Computed values

We ran DD-RSH-CAM on Ba₅Sb₂P₂ (Cc) and found that its computed Eg is 1.3 eV.
When Ti₂RuMoN₂ (titanium ruthenium molybdenum nitride) (Imm2) is calculated with TM, the computed Eg is 0.0 eV.
We ran DFT-HSE06 on Li₂HgBr₄ (lithium mercury bromide) (I-42m) (under an applied pressure of 0.5 GPa) and found that its computed Eg is 3.6 eV.
When Cd₆TiO₈ (cadmium titanium oxide) (Fm-3m) is calculated with MS0, the computed Eg is 0.5 eV.
We ran DD-PBE0 on Mg₂SSe (P-4m2) (uniaxial strain ε = -2.4% along [001]) and found that its computed Eg is 4.4 eV.
We ran DFT-HSE06 on RbNaMg₂As₂ (rubidium sodium magnesium arsenide) (P4mm) (in the unit cell of KNaMg₂As₂) and found that its computed Eg is 1.6 eV.
We ran DFT-r2SCAN on K₂SCl₆ (Fm-3m) and found that its computed Eg is 2.2 eV.
We ran SCAN on CsRbH₂ (cesium rubidium hydride) (R3m) and found that its computed Eg is 3.1 eV.
When silver(III) oxide (Fdd2) (uniaxial strain ε = +3% along [001]) is calculated with DFT-PBEsol, the computed Eg is 0.4 eV.
When sodium tribromide (P-1) is calculated with evGW0@r2SCAN, the computed Eg is 4.7 eV.
We ran DFT-PBEsol on Y4MgZn (P4/mmm) and found that its computed Eg is 0.0 eV.
When LaBiO₄ (lanthanum bismuth oxide) (I4₁/a) is calculated with DFT-r2SCAN, the computed Eg is 1.6 eV.